First-principles data

Within r²SCAN, the (110) surface of WMoN (space group I41md) (7.5 Å film) is found to have a near-Fermi-level density of states (DOS, window half-width ≈ 0.2 eV) of 0.521 states/eV per atom.

Within GGA-PBE, a (11-20)-oriented surface of MoWN2 (space group P3m1, no. 156) (7.4 Å slab) is found to have a near-Fermi-level density of states (DOS, window half-width ≈ 0.2 eV) of 0.476 states/eV per atom.

A (010)-oriented surface of MoWGeSi3 (space group Amm2, no. 38) (9.2 Å slab) was studied in GGA-PBE (remark: doubtful), where its near-Fermi-level density of states (DOS, window half-width ≈ 0.2 eV) equals 0.523 states/eV per atom.

Within GGA-PBE, a (11-20)-oriented surface of CuIr (space group P-6m2, no. 187) (6.6 Å slab) is found to have a near-Fermi-level density of states (DOS, window half-width ≈ 0.2 eV) of 1.236 states/eV per atom.

A (100)-oriented surface of NiZrSi2 (space group Pmn21, no. 31) (5.8 Å slab) was studied in GGA-PBE, where its near-Fermi-level density of states (DOS, window half-width ≈ 0.2 eV) equals 0.647 states/eV per atom.

Within GGA-PBEsol, a (0001)-oriented surface of SnCu3 (space group P63/mmc, no. 194) (8.6 Å slab) is found to have a near-Fermi-level density of states (DOS, window half-width ≈ 0.2 eV) of 0.285 states/eV per atom.

Within GGA-PBEsol, B2 CoGa (space group Pm-3m, no. 221) is found to have a near-Fermi-level density of states (DOS, window half-width ≈ 0.2 eV) of 0.634 states/eV per atom and a ⟨v_F⟩ of 2.516 10⁵ m/s.

Within GGA-PBEsol, a (100)-oriented surface of CoFeB2 (space group Pmn21, no. 31) (9.0 Å slab) is found to have a near-Fermi-level density of states (DOS, window half-width ≈ 0.2 eV) of 0.625 states/eV per atom, a spin polarization near the Fermi level of -52.07 % and a largest single-site spin moment (m_max) of 2.058 μB.

A (111)-oriented surface of fluorite-type Al2Pt (space group Fm-3m, no. 225) (6.8 Å slab) was studied in revPBE (remark: doubtful), where its near-Fermi-level density of states (DOS, window half-width ≈ 0.2 eV) equals 0.420 states/eV per atom.

Within r²SCAN, Mn2SrP2 (space group P-3m1, no. 164) is found to have a near-Fermi-level density of states (DOS, window half-width ≈ 0.2 eV) of 0.588 states/eV per atom, a spin polarization near the Fermi level of -7.39 % and a largest single-site spin moment (m_max) of 2.579 μB.

Sn3Y (space group Pm-3m, no. 221) was studied in r2SCAN+rVV10 (remark: doubtful: the k-mesh, or the interpolation on it, may be too coarse), where its near-Fermi-level density of states (DOS, window half-width ≈ 0.2 eV) equals 0.442 states/eV per atom.

Within GGA-PBE, Nb2CN (space group Imm2) is found to have a near-Fermi-level density of states (DOS, window half-width ≈ 0.2 eV) of 0.519 states/eV per atom and a ⟨v_F⟩ of 3.391 10⁵ m/s.